Os–Bi pair (neutral atoms, isolated), lowest-energy state found, ratio of the interatomic potential to the unscreened nuclear repulsion | scalar-relativistic r2SCAN (remark: not checked against measurements) | screening function (0.45 Å apart): 0.0407 | screening function (0.5 Å apart): 0.0314 | screening function (0.6 Å apart): 0.0197 | screening function (0.7 Å apart): 0.0129 | screening function (0.8 Å apart): 0.00867 | screening function (0.9 Å apart): 0.00594
an isolated pair of neutral Al and Pt atoms, lowest electronic state found, the interaction energy over the bare nuclei's repulsion | scalar-relativistic r2SCAN (remark: not checked against measurements; lacks spin-orbit coupling, which matters here) | screening function (0.9 Å apart): 0.0113 | screening function (1 Å apart): 0.00795 | screening function (1.1 Å apart): 0.00541 | screening function (1.2 Å apart): 0.00361 | screening function (1.3 Å apart): 0.00234 | screening function (1.4 Å apart): 0.00143
Ne–I pair (neutral atoms, isolated), lowest-energy state found, ratio of the interatomic potential to the unscreened nuclear repulsion | scalar-relativistic r2SCAN (remark: not checked against measurements) | screening function (3 Å apart): 8.14e-06
As–Pb pair (neutral atoms, isolated), lowest-energy state found, ratio of the interatomic potential to the unscreened nuclear repulsion | scalar-relativistic r2SCAN (remark: not checked against measurements; lacks spin-orbit coupling, which matters here) | screening function (1.8 Å apart): 0.000199 | screening function (2 Å apart): -6.9e-06 | screening function (2.2 Å apart): -0.000102
an isolated pair of neutral Ne and Ni atoms, lowest electronic state found, the interaction energy over the bare nuclei's repulsion | scalar-relativistic r2SCAN (remark: not checked against measurements) | screening function (1 Å apart): 0.0100 | screening function (1.1 Å apart): 0.00657 | screening function (1.2 Å apart): 0.00425 | screening function (1.3 Å apart): 0.00275 | screening function (1.4 Å apart): 0.00182 | screening function (1.5 Å apart): 0.00123
S–Cd pair (neutral atoms, isolated), lowest-energy state found, ratio of the interatomic potential to the unscreened nuclear repulsion | scalar-relativistic r2SCAN (remark: not checked against measurements) | screening function (2 Å apart): -0.000124 | screening function (2.2 Å apart): -0.000242
an isolated pair of neutral Cd and Ta atoms, lowest electronic state found, the interaction energy over the bare nuclei's repulsion | scalar-relativistic r2SCAN (remark: not checked against measurements; lacks spin-orbit coupling, which matters here) | screening function (1.8 Å apart): 0.000330 | screening function (2 Å apart): 0.000155 | screening function (2.2 Å apart): 6.08e-05 | screening function (2.4 Å apart): 1.1e-05 | screening function (2.6 Å apart): -1.5e-05 | screening function (2.8 Å apart): -2.38e-05
an isolated pair of neutral Na and Cu atoms, lowest electronic state found, the interaction energy over the bare nuclei's repulsion | scalar-relativistic r2SCAN (remark: not checked against measurements) | screening function (0.45 Å apart): 0.0837 | screening function (0.5 Å apart): 0.0681 | screening function (0.6 Å apart): 0.0467 | screening function (0.7 Å apart): 0.0331 | screening function (0.8 Å apart): 0.0234 | screening function (0.9 Å apart): 0.0159
an isolated pair of neutral Be and Rb atoms, lowest electronic state found, the interaction energy over the bare nuclei's repulsion | scalar-relativistic r2SCAN (remark: not checked against measurements) | screening function (0.8 Å apart): 0.0354 | screening function (0.9 Å apart): 0.0272 | screening function (1 Å apart): 0.0206 | screening function (1.1 Å apart): 0.0155 | screening function (1.2 Å apart): 0.0117 | screening function (1.3 Å apart): 0.00883
O–Cd pair (neutral atoms, isolated), lowest-energy state found, ratio of the interatomic potential to the unscreened nuclear repulsion | scalar-relativistic r2SCAN (remark: not checked against measurements) | screening function (0.2 Å apart): 0.263 | screening function (0.25 Å apart): 0.203 | screening function (0.3 Å apart): 0.159 | screening function (0.35 Å apart): 0.128 | screening function (0.4 Å apart): 0.105 | screening function (0.45 Å apart): 0.0862
Pd–Sb pair (neutral atoms, isolated), lowest-energy state found, ratio of the interatomic potential to the unscreened nuclear repulsion | scalar-relativistic r2SCAN (remark: not checked against measurements) | screening function (1.4 Å apart): 0.00181 | screening function (1.5 Å apart): 0.00120 | screening function (1.6 Å apart): 0.000771 | screening function (1.8 Å apart): 0.000248 | screening function (2 Å apart): -1.47e-06 | screening function (2.2 Å apart): -0.000107
H–Li pair (neutral atoms, isolated), lowest-energy state found, ratio of the interatomic potential to the unscreened nuclear repulsion | scalar-relativistic r2SCAN (remark: not checked against measurements) | screening function (0.6 Å apart): 0.164 | screening function (0.7 Å apart): 0.116 | screening function (0.8 Å apart): 0.0731 | screening function (0.9 Å apart): 0.0357 | screening function (1 Å apart): 0.00415 | screening function (1.1 Å apart): -0.0219